SbAlSe3 (space group R3m, no. 160) | DFT-LDA | elastic constant C33 48.33 GPa | elastic constant C44 16.35 GPa | Poisson's ratio (Hill average) 0.279
CaB2GeO6 (space group R-3, no. 148) | GGA-PBEsol | elastic constant C33 157.3 GPa | elastic constant C44 52.23 GPa | Poisson's ratio (Hill average) 0.279 | longitudinal speed of sound in a polycrystal 7.797 km/s | transverse speed of sound in a polycrystal 4.315 km/s | elastic Debye temperature 663.8 K
rhombohedral AlBiO3 | r²SCAN | elastic constant C33 247.7 GPa | elastic constant C44 61.81 GPa | Poisson's ratio (Hill average) 0.266 | longitudinal speed of sound in a polycrystal 5.346 km/s | transverse speed of sound in a polycrystal 3.021 km/s | elastic Debye temperature 448.6 K
AgBa2O2F (space group R-3m, no. 166) | HSE | elastic constant C33 58.33 GPa | elastic constant C44 12.11 GPa | Poisson's ratio (Hill average) 0.372 | longitudinal speed of sound in a polycrystal 3.549 km/s | transverse speed of sound in a polycrystal 1.603 km/s | elastic Debye temperature 189.7 K
Ba4AgZn (space group P4/mmm) | HSE | elastic constant C33 27.60 GPa | elastic constant C44 7.87 GPa | Poisson's ratio (Hill average) 0.228 | longitudinal speed of sound in a polycrystal 2.499 km/s | transverse speed of sound in a polycrystal 1.484 km/s | elastic Debye temperature 137.7 K
Ti3TaSn2 (space group P-3m1) | HSE | elastic constant C33 240.0 GPa | elastic constant C44 58.78 GPa | Poisson's ratio (Hill average) 0.315 | longitudinal speed of sound in a polycrystal 5.053 km/s | transverse speed of sound in a polycrystal 2.629 km/s | elastic Debye temperature 334.5 K
SnGePb4 (space group P3m1, no. 156) | HSE | elastic constant C33 53.90 GPa | elastic constant C44 11.35 GPa | Poisson's ratio (Hill average) 0.341 | longitudinal speed of sound in a polycrystal 2.584 km/s | transverse speed of sound in a polycrystal 1.270 km/s | elastic Debye temperature 127.2 K
TaB2 (tantalum diboride) (space group P63/mmc, no. 194) | HISS | elastic constant C33 738.0 GPa | elastic constant C44 290.1 GPa | Poisson's ratio (Hill average) 0.164 | longitudinal speed of sound in a polycrystal 7.623 km/s | transverse speed of sound in a polycrystal 4.833 km/s | elastic Debye temperature 744.9 K; vs experiment: TaB2 (P6/mmm): Debye temperature = 452 K (calorimetric, low-temperature heat capacity)
TaNa2FrO4 (space group I-42m, no. 121) | GGA-PBEsol | elastic constant C33 53.16 GPa | elastic constant C44 13.89 GPa | Poisson's ratio (Hill average) 0.309 | longitudinal speed of sound in a polycrystal 3.315 km/s | transverse speed of sound in a polycrystal 1.744 km/s | elastic Debye temperature 220.4 K
Y4ZnAl (space group P4/mmm) | GGA-PBEsol | elastic constant C33 70.82 GPa | elastic constant C44 47.19 GPa | Drude plasma energy (mean over directions) 2.611 eV | Drude plasma energy (in the basal plane) 2.841 eV | Drude plasma energy (along c) 2.076 eV | resistivity times mean free path, ρλ (mean over directions) 18.88 10⁻¹⁶ Ω m²
GaCuHf4 (space group I422, no. 97) | GGA-PBEsol | elastic constant C33 166.7 GPa | elastic constant C44 39.44 GPa | Poisson's ratio (Hill average) 0.350 | longitudinal speed of sound in a polycrystal 3.807 km/s | transverse speed of sound in a polycrystal 1.829 km/s | elastic Debye temperature 231.7 K
ScRh3 (space group P63/mmc) | GGA-PBEsol | elastic constant C33 390.1 GPa | elastic constant C44 76.04 GPa | Poisson's ratio (Hill average) 0.303 | longitudinal speed of sound in a polycrystal 5.758 km/s | transverse speed of sound in a polycrystal 3.059 km/s | elastic Debye temperature 416.6 K
LaRuP (space group P4/nmm) | GGA-PBEsol | elastic constant C33 28.02 GPa | elastic constant C44 31.67 GPa | Poisson's ratio (Hill average) 0.187 | longitudinal speed of sound in a polycrystal 3.950 km/s | transverse speed of sound in a polycrystal 2.450 km/s | elastic Debye temperature 292.3 K
PbSWO6 (space group P3, no. 143) | GGA-PBEsol | elastic constant C33 44.56 GPa | elastic constant C44 24.89 GPa | Poisson's ratio (Hill average) 0.279 | longitudinal speed of sound in a polycrystal 3.354 km/s | transverse speed of sound in a polycrystal 1.857 km/s | elastic Debye temperature 252.2 K
Fe2Se3 (iron(III) selenide) (space group R-3c, no. 167) | GGA-PBEsol | elastic constant C33 182.0 GPa | elastic constant C44 99.63 GPa | Poisson's ratio (Hill average) 0.251 | longitudinal speed of sound in a polycrystal 5.677 km/s | transverse speed of sound in a polycrystal 3.272 km/s | elastic Debye temperature 433.6 K
BeSeO4 (beryllium selenate) (space group I-4, no. 82) | GGA-PBEsol | elastic constant C33 67.31 GPa | elastic constant C44 28.96 GPa | Poisson's ratio (Hill average) 0.165 | longitudinal speed of sound in a polycrystal 4.467 km/s | transverse speed of sound in a polycrystal 2.830 km/s | elastic Debye temperature 393.3 K